{"formula": "Cu₂ZnI₄", "sg": "I-42m, tetragonal", "xc": "MS-PBEl", "electron effective mass [electron masses]": 0.26}
{"formula": "BiAsTe₃", "sg": "P2₁/m, monoclinic", "xc": "PBEsol+D3(BJ)", "electron effective mass [electron masses]": 0.16}
{"formula": "LaYO2Te", "sg": "I4mm", "xc": "rVV10", "electron effective mass [electron masses]": 4.14}
{"formula": "GaBN₂", "sg": "Amm2, orthorhombic", "xc": "rev-vdW-DF2", "electron effective mass [electron masses]": 0.56}